Calculated properties

r²SCAN run on m-ZrO₂, vanadium-on-Zr substitution finished: number of unpaired electrons in the +1 charge state = 0.0, number of unpaired electrons in the 0 charge state = 1, number of unpaired electrons in the -1 charge state = 2, number of unpaired electrons in the -2 charge state = 3, μ_V in the PAW sphere at defect charge state q = 0 = 1.02 μ_B, μ_V in the PAW sphere at defect charge state q = -1 = 1.83 μ_B
r²SCAN run on Hf1 O2 (space group Pca2₁, #29), interstitial N atom (remark: the spin is unsure; a lower state may be missing) finished: number of unpaired electrons in the +3 charge state = 0.0, number of unpaired electrons in the +2 charge state = 1, number of unpaired electrons in the +1 charge state = 0.0, number of unpaired electrons in the 0 charge state = 1, number of unpaired electrons in the -1 charge state = 0.0, number of unpaired electrons in the -3 charge state = 0.0
r²SCAN run on wurtzite AlN, interstitial W atom (remark: the spin is unsure; a lower state may be missing) finished: number of unpaired electrons in the +1 charge state = 1, number of unpaired electrons in the 0 charge state = 0.0, μ_W in the PAW sphere at defect charge state q = +1 = 0.71 μ_B
r²SCAN run on sinoite (Si₂ON₂), Cr-on-Si substitution finished: number of unpaired electrons in the -4 charge state = 4, μ_Cr in the PAW sphere at defect charge state q = +1 = 1.03 μ_B, μ_Cr in the PAW sphere at defect charge state q = 0 = 1.77 μ_B, μ_Cr in the PAW sphere at defect charge state q = -1 = 2.54 μ_B, μ_Cr in the PAW sphere at defect charge state q = -2 = 3.19 μ_B, μ_Cr in the PAW sphere at defect charge state q = -3 = 2.74 μ_B